Computed values

formula & space group & system & theory & remark & result \\
\hline
TiO2-II & Pbcn & -0.75% biaxial strain in the (100) plane & MACE-MPA-0 (machine-learned potential) & - & strain energy per atom 1.047 meV per atom; average of the two in-plane principal stresses (tension taken as positive) -2.134 GPa \\
monoclinic B$_4$Fe$_2$NiPt & Pm & -3% biaxial strain in the (001) plane, other dimensions held & SevenNet-l3i5 (machine-learned potential) & - & strain energy per atom 30.99 meV per atom; average of the two in-plane principal stresses (tension taken as positive) -18.77 GPa \\
ScPb$_{2}$SbO$_{6}$ & No. 123 & -3% uniaxial deformation along [110], cell otherwise fixed & MACE-MPA-0 (machine-learned potential) & - & strain energy per atom 11.09 meV per atom; uniaxial stress (tension positive) -9.033 GPa \\
Hf2Sn2Se3S5 & Cm & +1.5% shear strain between [010] and [100] & SevenNet-l3i5+D3(BJ) (machine-learned potential) & - & strain energy per atom 0.520 meV per atom; σ$_{shear}$ 0.475 GPa \\
GeBiSbTe4 & R3m & +0.8% biaxial strain in the (0001) plane & rVV10 & - & strain energy per atom 0.855 meV per atom; average of the two in-plane principal stresses (tension taken as positive) 0.491 GPa \\
NiAg & No. 166 & uniaxially strained by +1.5% along [0001] & EAM (force field) & - & strain energy per atom 1.464 meV per atom; uniaxial stress (tension positive) 2.179 GPa \\
HfNb$_{2}$CN$_{2}$ & No. 156 & (11$\bar{2}$0)-plane biaxial strain: +2%, cell clamped out of plane & PET-OMat-S (machine-learned potential) & - & strain energy per atom 17.01 meV per atom; average of the two in-plane principal stresses (tension taken as positive) 11.21 GPa \\
BaCaTi$_{2}$O$_{6}$ & No. 123 & +1.6% uniaxial deformation along [110], cell otherwise fixed & PBE & - & strain energy per atom 2.743 meV per atom; uniaxial stress (tension positive) 4.782 GPa \\
ZrTiN2 & R-3m & -0.8% biaxial strain in the (0001) plane & SevenNet-l3i5 (machine-learned potential) & - & strain energy per atom 1.789 meV per atom; average of the two in-plane principal stresses (tension taken as positive) -3.304 GPa \\
ZrHfSiO6 & P2 & +1.5% uniaxial strain along [010] & CHGNet 0.3.0+D3(BJ) (machine-learned potential) & - & strain energy per atom 0.483 meV per atom; uniaxial stress (tension positive) 0.465 GPa \\
Ce$_{3}$ZrO$_{8}$ & No. 12 & under biaxial strain of +0.75% in the (100) plane & PBEsol & - & strain energy per atom 1.098 meV per atom; average of the two in-plane principal stresses (tension taken as positive) 1.887 GPa \\
GeS & R3m & -1% uniaxial strain along [0001] & MACE-MPA-0 (machine-learned potential) & - & strain energy per atom 0.141 meV per atom; uniaxial stress (tension positive) -0.264 GPa \\
Hg$_{4}$ZnTe$_{5}$ & No. 119 & (110)-plane biaxial strain: +2.25%, cell clamped out of plane & PBE & - & strain energy per atom 7.798 meV per atom; average of the two in-plane principal stresses (tension taken as positive) 1.544 GPa \\
Tl3SbS3 & R3m & +2.25% uniaxial strain along [11-20], other dimensions held & r2SCAN & - & strain energy per atom 1.235 meV per atom; uniaxial stress (tension positive) 0.571 GPa \\
Ce$_{2}$SnS$_{5}$ & No. 55 & under biaxial strain of +0.5% in the (100) plane & CHGNet 0.3.0 (machine-learned potential) & doubtful: it relaxed to a cell whose proportions differ from the given one's by over 8% & strain energy per atom 0.266 meV per atom; average of the two in-plane principal stresses (tension taken as positive) 0.371 GPa \\
orthorhombic platinum silicide & No. 62 & [001], [100] shear strain component = +1.5% & CHGNet 0.3.0 (machine-learned potential) & - & strain energy per atom 0.298 meV per atom; σ$_{shear}$ 0.457 GPa \\
strontium aluminum niobate (Sr$_{2}$AlNbO$_{6}$) & No. 123 & under biaxial strain of -2% in the (100) plane & r2SCAN & - & strain energy per atom 12.02 meV per atom; average of the two in-plane principal stresses (tension taken as positive) -8.360 GPa \\
ZrTiPb$_{2}$ & No. 51 & +3% uniaxial deformation along [100], cell otherwise fixed & PET-OMat-S (machine-learned potential) & - & strain energy per atom 6.238 meV per atom; uniaxial stress (tension positive) 2.859 GPa \\
Hf$_{3}$W$_{3}$Ga$_{2}$ & No. 155 & under biaxial strain of +0.5% in the (0001) plane & PET-OMat-S (machine-learned potential) & - & strain energy per atom 0.340 meV per atom; average of the two in-plane principal stresses (tension taken as positive) 0.645 GPa \\
HfSSe & - & atomically thin sheet, +1.6% uniaxial strain along the shortest lattice vector, other dimensions fixed & SevenNet-0 (machine-learned potential) & - & strain energy per atom 1.792 meV per atom; σ$_{2D}$ (uniaxial, tensile positive) 0.892 N/m \\
FeNiTe$_{2}$ & No. 164 & (11$\bar{2}$0)-plane biaxial strain: -3.6%, cell clamped out of plane & SevenNet-0 (machine-learned potential) & - & strain energy per atom 32.59 meV per atom; average of the two in-plane principal stresses (tension taken as positive) -8.730 GPa \\
Er$_{2}$CuAl$_{3}$ & No. 166 & uniaxially strained by +0.8% along [0001] & SevenNet-0 (machine-learned potential) & - & strain energy per atom 0.360 meV per atom; uniaxial stress (tension positive) 0.752 GPa \\
CSi$_{2}$ & No. 164 & uniaxially strained by +1.5% along [11$\bar{2}$0] & Tersoff (force field) & - & strain energy per atom 2.642 meV per atom; uniaxial stress (tension positive) 4.400 GPa \\
KSrCO3F & P-6m2 & +3% uniaxial strain along [0001] & CHGNet 0.3.0 (machine-learned potential) & - & strain energy per atom 3.276 meV per atom; uniaxial stress (tension positive) 2.018 GPa \\
GeScInSe4 & I-4m2 & +2% biaxial strain in the (001) plane & PET-MAD-S 1.6 (machine-learned potential) & - & strain energy per atom 8.104 meV per atom; average of the two in-plane principal stresses (tension taken as positive) 2.552 GPa \\
Co$_{6}$TiSiGe$_{5}$ & No. 183 & uniaxially strained by +1.5% along [0001] & SevenNet-l3i5 (machine-learned potential) & - & strain energy per atom 2.573 meV per atom; uniaxial stress (tension positive) 4.253 GPa \\
Al$_{2}$CTe & No. 160 & uniaxially strained by -2% along [1$\bar{1}$00] & PBEsol & - & strain energy per atom 2.927 meV per atom; uniaxial stress (tension positive) -2.785 GPa \\
cadmium metastannate (CdSnO$_{3}$) & No. 12 & under biaxial strain of +2% in the (001) plane & LDA & doubtful & strain energy per atom 6.253 meV per atom \\
HgZnS$_{2}$ & No. 156 & under biaxial strain of -3.6% in the (0001) plane & Stillinger-Weber (force field) & - & strain energy per atom 22.14 meV per atom; average of the two in-plane principal stresses (tension taken as positive) -3.953 GPa \\
tantalum mononitride (TaN) & No. 189 & (0001)-plane biaxial strain: +3%, cell clamped out of plane & PBEsol & - & strain energy per atom 45.75 meV per atom; average of the two in-plane principal stresses (tension taken as positive) 20.59 GPa \\
Ti3Co2NiSi3 & Amm2 & +3% uniaxial strain along [100], other dimensions held & PBEsol & doubtful & strain energy per atom 9.876 meV per atom \\
Mn$_{2}$FeCo & No. 123 & +2% uniaxial deformation along [001], cell otherwise fixed & MACE-MPA-0 (machine-learned potential) & - & strain energy per atom 3.099 meV per atom; uniaxial stress (tension positive) 4.127 GPa \\